First-principles data

Within HSE06, palladium ruthenium fluoride (PdRuF6) [R-3, no. 148] is found to have a total magnetic moment per atom of 0.50 μB per atom.
Within PBEsol+SOC, V2W2SSe7 [P3m1, no. 156] is found to have a total magnetic moment per atom of 0.14 μB per atom.